DFT results

vdW-DF-cx gives monoclinic ZrMo2O8 (zirconium molybdate) (C2/m, No. 12) a calculated direct gap E_g,dir of 2.958 eV.